Calculations on Sb substituting for Hg in MgHgZnS3 in C2 (1 in 5) with DFT-PBEsol (remark: doubtful: it relaxed to a cell whose proportions differ from the given one's by over 8%) yield a net magnetic moment of the simulation cell (spin only) of 0.924 μ_B and a largest local magnetic moment (spin contribution) of 0.238 μ_B.
With PET-OMat-S (machine-learned potential), we obtain for a Co-on-Cr substitution (CoCr) in L12 CrPd3 in Pm-3m (1 in 8) an energy of substitution of 0.69 eV.
With PET-OMat-S (machine-learned potential), we obtain for a neutral missing Bi atom (VBi) (next to 3 Au and 3 Cu) in AuCu3Sn2Bi2 in P3m1 (32-atom cell, from the pure elements) an E_form of 0.73 eV.
Calculations on a Co-on-Pd substitution (CoPd) (next to 8 Pd and 4 Sc) in ScHfPd6 in P4/mmm (1 in 24) with vdW-DF2 (remark: doubtful: it includes the strain energy of another functional's geometry) yield an energy of substitution of 1.40 eV.
With SCAN, we obtain for CsRbMgCdSb2 in Pmm2 a mean atomic volume of 35.4 Å³/atom.
Calculations on a freestanding sheet of BiSb2Te4 in R-3m (2 layers) with HSE03 yield a DOS within ~0.2 eV of EF of 0.391 states/eV per atom.
Calculations on a (100)-oriented surface of ordered Mg0.4Zn0.6S in Imm2 (3.9 Å film) with DFT-HSE06 yield a calculated band gap of 4.25 eV.
Calculations on neutral Rh on the Bi site (RhBi) (site 3 of 4) in Y4Rh3Bi8 in P-4m2 (30-atom cell, from the pure elements) with DFT (LDA) (remark: doubtful: it includes the strain energy of another functional's geometry) yield an E_form of 2.48 eV.